Simulation summary

[DFT (LDA)] In2S2Se in R-3m: bulk modulus = 50 GPa
[DFT-r2SCAN] BaCu4P2 in R-3m, -3% isotropic strain within the (0001) plane: density of states within about 0.2 eV of the Fermi level = 0.285 states/eV per atom, mean in-plane stress, positive in tension = -6.740 GPa
[DFT-HSE06] Ru3OsTe4Se4 in C2/m: computed smallest direct gap = 0.913 eV
[DFT-r2SCAN] SrCa5Pt3Li3 in Cm, at 0.5 gigapascals: volume = 27.9 Å³ per atom
[PET-OMat-S (machine-learned potential)] SrCa2Cu9 in R-3m, -3% (0001) biaxial strain, out-of-plane dimension fixed: energy relative to the unstrained cell = 15.01 meV/atom, mean in-plane stress, positive in tension = -5.199 GPa
[DFT-PBEsol] Ti3Ni2Ga3 in P-62m: volume = 14.2 Å³ per atom
[DFT-r2SCAN] Ti3PtB4 in Pmmm: volume = 10.3 Å³ per atom
[DFT-r2SCAN] SrLaVO4 in Cmcm: formation energy = -3.21 eV per atom